* a-InGaZnO4, O atom (neighbours Ga at 1.89 Å (which has 4 O), Ga at 2.08 Å (5 O), In at 2.27 Å (6 O), In at 2.31 Å (4 O); 2.75 Å from the defect) at an O vacancy holding one H (charge 0; as H on metal; the missing O was bonded to 1 In, 1 Ga and 1 Zn; nearest metals Ga at 1.8 Å, Zn at 2.1 Å, In at 2.5 Å, Zn at 2.7 Å and Zn at 3.2 Å): HSE06 on r2SCAN geometries (remark: a learned potential made the glass; it may ionize in a larger cell; this form is never the stable one in HSE06) net s spin on the atom (in its PAW sphere) 0.010 electrons, net p spin on the atom (in its PAW sphere) 0.047 electrons